{"formula": "AlS", "sg": "Pnnm", "xc": "r2SCAN", "density [g/cm³]": 2.114, "mean distance to the nearest neighbour [Å]": 2.295, "lattice constant a [Å]": 5.537, "lattice constant b [Å]": 9.232, "lattice constant c [Å]": 3.628, "mean distance from the Al site to its 4 nearest neighbours [Å]": 2.374}
{"formula": "monoclinic Sn2Ge4Se2TeS3", "sg": "Cm, no. 8", "xc": "PBEsol", "density [g/cm³]": 5.523, "mean distance to the nearest neighbour [Å]": 2.641, "lattice constant a [Å]": 21.21, "lattice constant b [Å]": 3.973, "lattice constant c [Å]": 6.811, "β of the conventional cell [°]": 107.7}
{"formula": "TiRh2Zn", "sg": "Pmmm", "xc": "r2SCAN", "density [g/cm³]": 9.499, "mean distance to the nearest neighbour [Å]": 2.624, "lattice constant a [Å]": 3.071, "lattice constant b [Å]": 3.076, "lattice constant c [Å]": 5.904, "mean distance from the Ti site to its 12 nearest neighbours [Å]": 2.751}
{"formula": "cubic SrPt4Ag", "sg": "F-43m, no. 216", "xc": "r2SCAN", "density [g/cm³]": 14.59, "mean distance to the nearest neighbour [Å]": 2.848, "lattice constant a [Å]": 7.630, "mean distance from the Sr site to its 16 nearest neighbours [Å]": 3.199}
{"formula": "hexagonal VIrRh", "sg": "P63/mmc, no. 194", "xc": "r2SCAN", "density [g/cm³]": 14.02, "mean distance to the nearest neighbour [Å]": 2.511, "lattice constant a [Å]": 4.213, "lattice constant c [Å]": 5.334, "mean distance from the Rh site to its 11 nearest neighbours [Å]": 2.661}
{"formula": "Mo2CP", "sg": "P63/mmc", "xc": "r2SCAN", "density [g/cm³]": 7.688, "mean distance to the nearest neighbour [Å]": 2.249, "lattice constant a [Å]": 3.213, "lattice constant c [Å]": 11.35, "mean distance from the Mo site to its 3 nearest neighbours [Å]": 2.147}
{"formula": "B3 MgO", "xc": "r2SCAN", "density [g/cm³]": 2.827, "mean distance to the nearest neighbour [Å]": 1.974, "lattice constant a [Å]": 4.558, "shortest distance from Mg to another atom [Å]": 1.974, "experiment": "MgO (rock salt, Fm-3m): density = 3.579 g/cm³ (293 K, bulk density)"}
{"formula": "TiTa2Mo", "sg": "Fm-3m", "xc": "r2SCAN", "density [g/cm³]": 12.36, "mean distance to the nearest neighbour [Å]": 2.805, "lattice constant a [Å]": 6.477, "mean distance from the Ta site to its 8 nearest neighbours [Å]": 2.805}
{"formula": "tetragonal Cd2SbI", "sg": "I-42d, no. 122", "xc": "HSE06", "density [g/cm³]": 5.107, "mean distance to the nearest neighbour [Å]": 2.841, "lattice constant a [Å]": 6.688, "lattice constant c [Å]": 13.77, "mean distance from Sb to its 4 nearest neighbours [Å]": 2.744}
{"formula": "orthorhombic BaSr2S3", "sg": "Immm, no. 71", "xc": "PBEsol", "density [g/cm³]": 3.797, "mean distance to the nearest neighbour [Å]": 2.912, "lattice constant a [Å]": 4.191, "lattice constant b [Å]": 5.763, "lattice constant c [Å]": 14.80, "mean distance from the Sr site to its 5 nearest neighbours [Å]": 2.879}
{"formula": "cubic WIrTiAl", "sg": "F-43m, no. 216", "xc": "r2SCAN", "density [g/cm³]": 12.43, "mean distance to the nearest neighbour [Å]": 2.694, "lattice constant a [Å]": 6.222, "mean distance from the W site to its 8 nearest neighbours [Å]": 2.694}
{"formula": "rhombohedral ZnCd3S2Se2", "sg": "R3m, no. 160", "xc": "r2SCAN", "density [g/cm³]": 6.308, "mean distance to the nearest neighbour [Å]": 2.713, "lattice constant a [Å]": 3.866, "lattice constant c [Å]": 38.11, "mean distance from the Zn site to its 6 nearest neighbours [Å]": 2.647}
{"formula": "triclinic Cd2Mg3ZnS2Se4", "sg": "P1, no. 1", "xc": "HSE06", "density [g/cm³]": 4.045, "mean distance to the nearest neighbour [Å]": 2.468, "lattice constant a [Å]": 7.188, "lattice constant b [Å]": 7.197, "lattice constant c [Å]": 7.207, "mean distance from Zn to its 4 nearest neighbours [Å]": 2.456}
{"formula": "orthorhombic BeHg2ZnTe4", "sg": "Pmm2, no. 25", "xc": "r2SCAN", "density [g/cm³]": 6.787, "mean distance to the nearest neighbour [Å]": 2.608, "lattice constant a [Å]": 4.373, "lattice constant b [Å]": 8.741, "lattice constant c [Å]": 6.310, "mean distance from the Be site to its 4 nearest neighbours [Å]": 2.504}
{"formula": "monoclinic InGa2NSb2", "sg": "Cm, no. 8", "xc": "r2SCAN", "density [g/cm³]": 6.056, "mean distance to the nearest neighbour [Å]": 2.254, "lattice constant a [Å]": 13.52, "lattice constant b [Å]": 3.970, "lattice constant c [Å]": 5.728, "β of the conventional cell [°]": 114.1}
{"formula": "monoclinic AlB3PNAs2", "sg": "Cm, no. 8", "xc": "r2SCAN", "density [g/cm³]": 4.125, "mean distance to the nearest neighbour [Å]": 1.875, "lattice constant a [Å]": 6.660, "lattice constant b [Å]": 6.555, "lattice constant c [Å]": 4.689, "β of the conventional cell [°]": 90.94}
{"formula": "Pt2CuAl", "sg": "Pmmm", "xc": "r2SCAN", "density [g/cm³]": 14.51, "mean distance to the nearest neighbour [Å]": 2.633, "lattice constant a [Å]": 2.842, "lattice constant b [Å]": 3.422, "lattice constant c [Å]": 5.654, "shortest distance from Pt to another atom [Å]": 2.631}
{"formula": "MgSrAu2Zn2", "sg": "P-3m1", "xc": "r2SCAN", "density [g/cm³]": 8.363, "mean distance to the nearest neighbour [Å]": 2.781, "lattice constant a [Å]": 4.483, "lattice constant c [Å]": 7.262, "mean distance from the Sr site to its 14 nearest neighbours [Å]": 3.455}
{"formula": "trigonal Pb2HgSTe2", "sg": "P-3m1, no. 164", "xc": "r2SCAN", "density [g/cm³]": 8.365, "mean distance to the nearest neighbour [Å]": 3.040, "lattice constant a [Å]": 4.406, "lattice constant c [Å]": 10.65, "mean distance from the Hg site to its 6 nearest neighbours [Å]": 3.067}
{"formula": "KLiS", "sg": "P4/nmm", "xc": "HSE06", "density [g/cm³]": 2.002, "mean distance to the nearest neighbour [Å]": 2.744, "lattice constant a [Å]": 4.311, "lattice constant c [Å]": 6.971, "mean distance from the K site to its 9 nearest neighbours [Å]": 3.223, "experiment": "a = 4.318, c = 6.962 Å (anti-PbFCl)"}
{"formula": "NaLiNb2O6", "sg": "R3", "xc": "r2SCAN", "density [g/cm³]": 4.326, "mean distance to the nearest neighbour [Å]": 1.960, "lattice constant a [Å]": 5.287, "lattice constant c [Å]": 14.83, "mean distance from Li to its 6 nearest neighbours [Å]": 2.247, "mean distance from Na to its 6 nearest neighbours [Å]": 2.354}
{"formula": "monoclinic B2AlInPAs3", "sg": "Cm, no. 8", "xc": "r2SCAN", "density [g/cm³]": 4.627, "mean distance to the nearest neighbour [Å]": 2.164, "lattice constant a [Å]": 14.16, "lattice constant b [Å]": 3.711, "lattice constant c [Å]": 6.411, "β of the conventional cell [°]": 116.8}
{"formula": "rhombohedral Sc6InGaN8", "sg": "R3m, no. 160", "xc": "r2SCAN", "density [g/cm³]": 5.210, "mean distance to the nearest neighbour [Å]": 2.234, "lattice constant a [Å]": 3.184, "lattice constant c [Å]": 61.68, "mean distance from the Ga site to its 6 nearest neighbours [Å]": 2.182}
{"formula": "tetragonal NbNi2Zn", "sg": "P4/mmm, no. 123", "xc": "r2SCAN", "density [g/cm³]": 8.928, "mean distance to the nearest neighbour [Å]": 2.535, "lattice constant a [Å]": 2.741, "lattice constant c [Å]": 6.824, "mean distance from the Zn site to its 14 nearest neighbours [Å]": 2.691}
{"formula": "hexagonal Sc2SbTe", "sg": "P-6m2, no. 187", "xc": "r2SCAN", "density [g/cm³]": 5.431, "mean distance to the nearest neighbour [Å]": 2.946, "lattice constant a [Å]": 4.184, "lattice constant c [Å]": 6.843, "mean distance from the Te site to its 6 nearest neighbours [Å]": 2.990}
{"formula": "trigonal La3TlZn2", "sg": "P-3m1, no. 164", "xc": "r2SCAN", "density [g/cm³]": 7.354, "mean distance to the nearest neighbour [Å]": 3.270, "lattice constant a [Å]": 5.413, "lattice constant c [Å]": 6.691, "mean distance from Tl to its 8 nearest neighbours [Å]": 3.359, "mean distance from Zn to its 8 nearest neighbours [Å]": 3.310}
{"formula": "monoclinic Au6In", "sg": "C2/m, no. 12", "xc": "r2SCAN", "density [g/cm³]": 17.08, "mean distance to the nearest neighbour [Å]": 2.900, "lattice constant a [Å]": 9.336, "lattice constant b [Å]": 4.126, "lattice constant c [Å]": 6.607, "β of the conventional cell [°]": 97.81}
{"formula": "orthorhombic TiCrSn2O8", "sg": "Immm, no. 71", "xc": "r2SCAN", "density [g/cm³]": 5.842, "mean distance to the nearest neighbour [Å]": 1.950, "lattice constant a [Å]": 6.155, "lattice constant b [Å]": 6.530, "lattice constant c [Å]": 6.581, "mean distance from Cr to its 6 nearest neighbours [Å]": 1.939}
{"formula": "CsS", "sg": "P-6m2", "xc": "HSE06", "density [g/cm³]": 3.391, "mean distance to the nearest neighbour [Å]": 2.845, "lattice constant a [Å]": 5.582, "lattice constant c [Å]": 5.987, "mean distance from the Cs site to its 6 nearest neighbours [Å]": 3.576, "experiment": "CsS (Immm): density = 3.83 g/cm³"}
{"formula": "tetragonal Fe2Pt3", "sg": "I4/mmm, no. 139", "xc": "r2SCAN", "density [g/cm³]": 16.31, "mean distance to the nearest neighbour [Å]": 2.654, "lattice constant a [Å]": 2.744, "lattice constant c [Å]": 18.86, "mean distance from the Pt site to its 12 nearest neighbours [Å]": 2.737}
{"formula": "rock-salt BeTe", "xc": "r2SCAN", "density [g/cm³]": 5.861, "mean distance to the nearest neighbour [Å]": 2.685, "lattice constant a [Å]": 5.370, "shortest distance from Be to another atom [Å]": 2.685, "experiment": "BeTe (F-43m): density = 5.09 g/cm³"}
{"formula": "RbGaBrCl2", "sg": "P1", "xc": "r2SCAN", "density [g/cm³]": 2.990, "mean distance to the nearest neighbour [Å]": 2.505, "lattice constant a [Å]": 7.107, "lattice constant b [Å]": 7.228, "lattice constant c [Å]": 8.250, "mean distance from Cl to its nearest neighbour [Å]": 2.244}